First-principles data

Crystal, Space group, Theory, Remark, net magnetic moment μ [Bohr magnetons per atom]
AlIn2P3, "I-4m2, #119", HSE, -, 0.00
BaTe2, I4/mmm, GGA-PBE, -, 0.00
vacancy-ordered double perovskite PdRb2I6, -, GGA-PBE, -, 0.00
FeTi6Sb2, "P-62m, #189", GGA-PBE, -, 0.00
HfLa2N2Se2, "I4/mmm, #139", r²SCAN+rVV10, -, 0.00
IrOsTa2Sb2, "I-42d, #122", GGA-PBE, -, 0.00
Ni3NaO6, "C2/m, #12", r²SCAN+U, the magnetic order is undecided, 0.10
CrKTe2, "R-3m, #166", r²SCAN, the magnetic order is undecided, 0.75
IrOs8B, "P-6m2, #187", GGA-PBE, -, 0.00
AcGe, "Cmcm, #63", r²SCAN, -, 0.24
MnLa3Sb5, "P63/mcm, #193", r²SCAN+rVV10, -, 0.42
ZrTaB4, P6/mmm, GGA-PBE, -, 0.00
HoB2C2, P4/mbm, GGA-PBE, 4f moments left out, 0.00
OsO2, Pbcn, GGA-PBEsol, -, 0.00
GdRb3O3, "Cmce, #64", r²SCAN, -, 0.00
BaZn2Sn2, P4/nmm, r²SCAN, -, 0.00